HSE06 hybrid DFT gives calcium lead titanium oxide (CaPbTi$_2$O$_6$) (space group P4mm) a calculated maximum gap around the Fermi energy of 3.296 eV and a calculated HOMO-LUMO gap of 3.296 eV. HSE06 hybrid DFT predicts that calcium scandium indium oxide (CaScInO$_4$) (space group Cmc2$_1$) has a calculated band gap E$_g$ of 5.0 eV.